DFT results

NaLaAuP (F-43m) by r2SCAN => calculated band gap 0.6 eV
Ta2V (No. 129) by HSEsol => calculated band gap 0.0 eV
NaBeN (P63/mmc) by DD-RSH-CAM => calculated band gap 3.0 eV
Sn7Si5C2 (No. 160) by HISS => calculated band gap 0.0 eV